| Compound | Method | Remark | Adsorption free energy in the harmonic approximation at 200 °C and 10 Pa [eV] | Adsorption free energy in the harmonic approximation at 300 °C and 10 Pa [eV] | Adsorption free energy in the harmonic approximation at 400 °C and 10 Pa [eV] |
|---|---|---|---|---|---|
| SiO adsorbed on Al-terminated Al3Ti(110) | optB88-vdW//rev-vdW-DF2 | the same calculation in rev-vdW-DF2 missed its lab check on binding energies; some starts fell apart, so it may be short-lived | -1.33 | -1.08 | -0.83 |